Computed values

We ran DFT-HSE06 on an Ga3-coordinated O that takes the place of an N dangling-bond atom near the interface of Si3N4 deposited on polar-face GaN (depth 1.0 Å in the GaN, N-polar (000-1) face against Si3N4, interface 2) (remark: one site in one model; not checked against measurements) and found that its passivation reaction energy (negative if exothermic) exchanging atoms with O2 molecules and N2 molecules at a Fermi level at mid-gap of GaN is -4.13 eV.